First-principles data

compound; space group; theory; remark; mixing enthalpy with respect to Fm-3m SnTe and Fm-3m SnSe [meV/atom]
Sn4TeSe3; Pm-3m; r2SCAN; doubtful: the cell and its end members may not have kept one structure; 25.76